DFT results

Task: estimate the TASK on r2SCAN geometries result for cubic SiC (3C, F-43m) doped with 4.5×10²⁰ cm⁻³ Sb (0.926% of the C sites) (non-SOC calculation, ordered array of neutral impurities, host at its undoped r2SCAN lattice constants) (remark: not checked against measurements).
Answer: Fermi level above the conduction band edge (undoped host with as many electrons in rigid bands) 0.324 eV and density of states at the Fermi level (undoped host with as many electrons in rigid bands) 2.2e+21 per eV per cm³

Task: estimate the BEEF-vdW on rev-vdW-DF2 geometries result for an ordered monolayer of the thiol C12H26S (R-SH → RS* + H*, R = dodecyl, H* on a surface anion) on bare (-111) surface of the monoclinic polymorph of HfO2 (remark: not checked against measurements; a small difference, which magnifies errors; at one density or more, protons moved, so the layer isn't quite the equation's product).
Answer: reaction energy per added molecule (on going from 2.29 to 4.58 per nm², negative if favourable) -0.7 eV

Task: estimate the HSE06 (partly with r2SCAN force constants) + T-matrix and Boltzmann transport result for a substitutional Gd dopant in diamond cubic elemental silicon (q = +1, Gd relaxed off-site, no electron–phonon scattering) (remark: the same calculation in r2SCAN missed its lab check on dopants that give free carriers; from a small supercell, whose images affect the defect strongly).
Answer: threshold defect concentration (lowering the lattice thermal conductivity at 300 K by 10%) 1e+18 cm⁻³ and threshold defect concentration (lowering the lattice thermal conductivity at 300 K by 50%) 2.3e+19 cm⁻³

Q: What does r2SCAN+rVV10 give for WF6 on Si0.5Ge0.5(100) with mixed Si–Ge dimers, OH on the Si end and H on the Ge end, on alternate sides of the row (non-dissociative adsorption, θ = 0.82 nm⁻²) (remark: one random arrangement of the alloy)?
A: The deformation energy of the surface is 0.19 eV, the deformation energy of the adsorbate is 1.08 eV, the interaction energy of the deformed adsorbate and surface is -1.92 eV and the nonlocal dispersion term of the adsorption energy is -0.37 eV.

Task: estimate the harmonic transition-state theory on optB88-vdW//rev-vdW-DF2 result for the elementary step Al(C2H5)I2* → AlI2* + C2H5* on θ-CuAl2(001) with Al termination (remark: the same calculation in rev-vdW-DF2 missed its lab check on barriers).
Answer: log10 of the forward rate constant in s⁻¹ (200 °C) 3.8, log10 of the forward rate constant in s⁻¹ (300 °C) 5.2, log10 of the forward rate constant in s⁻¹ (400 °C) 6.2, log10 of the backward rate constant in s⁻¹ (300 °C, per site at unit coverages) 5.6 and log10 of the reaction probability per collision from the gas (300 °C) 0.0

Task: estimate the TASK result for an O vacancy near where SiO2 meets the (11-20) face of 4H-SiC (3.9 Å from interface 1 in a-SiO2, coordinated by 2 Si) (remark: one site in one model; one charge is only metastable; not converged with the cell's size; the same calculation in HSE06 missed its lab check).
Answer: transition level above valence band of 4H-SiC (+2/0) -0.77 eV

Task: estimate the ωB97M-V/C-PCM//B3LYP-D4 result for H3O⁺-assisted cleavage of the Si–O bond by HF in water for the Si(OH)3-OSiH3 cluster model of SiO2 (microsolvated by 3 additional H2O, c(preassociated etchant) = 1 mol/L, associative path) (remark: this method missed its lab check).
Answer: Gibbs energy barrier at 25 °C (largest rise from the reactants or any minimum reached first) 73.5 kJ/mol and log10 of the Eyring rate per bond in s⁻¹ (25 °C, 1 mol/L of preassociated etchant) -0.1

Q: What does r2SCAN+rVV10//rev-vdW-DF2 give for CH2COH(a) → CH2CO(a) + H(a) on the Ir(111) facet (remark: not checked against measurements)?
A: The reaction energy (each species adsorbed separately) is -0.19 eV.